Crystal & Symmetry & Case & Method & Debye temperature ΘD from the average sound velocity [K] & experiment \\
\hline
HfNi3 & Pmmn & - & r²SCAN & 365.5 & - \\
Ti2TaIr & P4/mmm & - & PET-MAD-S 1.6 (machine-learned potential) & 314.5 & - \\
PbCu2O3 & Cmmm & - & GGA-PBEsol & 311.9 & - \\
CaLaSe2 & P4/mmm & - & PBEsol+SOC & 291.4 & - \\
zinc telluride & R3m & - & GGA-PBEsol & 223.4 & ZnTe (cubic, F-43m): Debye temperature 225 K (single crystal) \\
Hf3BN2 & Immm & - & GGA-PBEsol & 529.2 & - \\
Cd2PtO4 & Cmmm & - & BEEF-vdW & 310.6 & - \\
In4GaPSb4 & R3m & - & r²SCAN & 212.5 & - \\
Ti2ZnGa3 & Cmmm & - & HSE & 461.1 & - \\
Cs2NiBr5 & P4/mmm & - & r²SCAN & 134.1 & - \\
AlIn2N2P & Imm2 & - & GGA-PBEsol & 408.9 & - \\
Sr3Al2In4 & C2/m & - & r²SCAN & 251.4 & - \\
Na2SnI4 & Cmmm & - & GGA-PBEsol & 123.2 & - \\
ZrRuIr2 & P4/mmm & - & GGA-PBEsol & 400.1 & - \\
SrAg3 & P63/mmc & - & GGA-PBEsol & 182.7 & - \\
Ag7In & Fmmm & - & GGA-PBEsol & 221.2 & - \\
CaLu3Se4 & Cmmm & lattice fixed to that of CaLa3Se4 & GGA-PBEsol & 169.0 & - \\
PdCo2Sn4 & C2/m & - & GGA-PBEsol & 304.2 & - \\
Ru3Ga2B2 & Cmmm & - & HSE & 411.7 & - \\
TaWIrPt5 & Amm2 & lattice fixed to that of TaWIrCo5 & GGA-PBEsol & 454.8 & - \\
titanium(II) sulfide & P-6m2 & - & vdW-DF-cx & 655.3 & - \\
Ag7Cd & Fmmm & - & GGA-PBEsol & 230.6 & - \\
cobalt disilicide & C2/m & - & GGA-PBEsol & 553.2 & CoSi2 (Fm-3m): Debye temperature 510 K \\
Au2Ag3 & P2/m & - & SevenNet-l3i5 (machine-learned potential) & 158.2 & - \\